{"formula": "amorphous In-Zn mixed oxide with a molar In-to-Zn ratio of 1:3", "case": "Zn atom (bonded to 3 O; 3.98 Å from the defect) at interstitial H (charge -1; as a hydroxyl; nearest metals Zn at 2.3 Å, Zn at 2.5 Å, Zn at 2.7 Å, In at 2.7 Å and In at 2.7 Å)", "xc": "r²SCAN", "remark": "not checked against measurements; a learned potential made the glass; it may ionize in a larger cell; metals trap two of the electrons, and in HSE06 such forms are almost never as stable as charge +1; without the cell's charged background, about 0.2 eV higher per unit of positive charge; with the core hole its sign may differ", "initial-state Zn 1s binding-energy shift (relative to its element's mean in the defect-free film) [eV]": 0.25, "initial-state Zn 1s binding-energy shift (relative to the same atom without the defect) [eV]": -0.02}
{"formula": "amorphous Ga-Zn mixed oxide with a molar Ga-to-Zn ratio of 1:5", "case": "Zn atom (neighbours O at 1.94, 1.94, 2.06, 2.14 and 2.35 Å; nearest metal Zn at 2.95 Å; 2.51 Å from the defect) at interstitial H (charge +1; as a hydroxyl; nearest metals Zn at 2.4 Å, Zn at 2.4 Å, Zn at 2.5 Å, Zn at 2.6 Å and Zn at 2.8 Å)", "xc": "r²SCAN", "remark": "not checked against measurements; a learned potential made the glass; includes a lasting rearrangement of the glass; without the cell's charged background, about 0.2 eV higher per unit of positive charge; with the core hole its sign may differ", "initial-state Zn 1s binding-energy shift (relative to its element's mean in the defect-free film) [eV]": -0.54, "initial-state Zn 1s binding-energy shift (relative to the same atom without the defect) [eV]": -0.54}